First-principles data

Compound & Space group & Case & Theory & Average volume per atom [Å3/atom] \\
\hline
Cd4ZnSTe4 & Cm & - & Stillinger-Weber (force field) & 30.8 \\
trigonal Ca$_{2}$TeF$_{2}$ & P-3m1 & -0.5% equibiaxial strain in (11-20) & r²SCAN & 20.8 \\
rhombohedral SrPdCuZn & R3m & - & r²SCAN & 21.4 \\
tetragonal BaIrPb & P4/nmm & - & HSE06 & 29.6 \\
tetragonal ordered Pd$_{3}$In$_{0.5}$Al$_{0.25}$Ga$_{0.25}$ & I4/mmm & - & SevenNet-l3i5 (machine-learned potential) & 15.8 \\
monoclinic Cu$_{3}$HgZn & C2/c & - & r²SCAN & 13.8 \\
orthorhombic GaAlSe$_{3}$ & Cmc2$_{1}$ & uniaxial strain ε = +1% along [001] & PET-OMat-S+D3(BJ) (machine-learned potential) & 23.4 \\
monoclinic CrV$_{3}$P$_{4}$ & Pm & +1% equibiaxial strain in (001) & HSE06 & 12.8 \\
rhombohedral Zr$_{2}$AuGa$_{3}$ & R-3m & - & PBEsol & 17.1 \\
NaCaTlSi & F-43m & - & rev-vdW-DF2 & 24.5 \\
stannite-type Cu$_{2}$CdSiTe$_{4}$ & - & -1.2% equibiaxial strain in (110) & r²SCAN & 27.6 \\
triclinic ordered Mg$_{0.1}$Zn$_{0.3}$Cd$_{0.6}$S$_{0.2}$Te$_{0.8}$ & P1 & - & HSE06 & 30.9 \\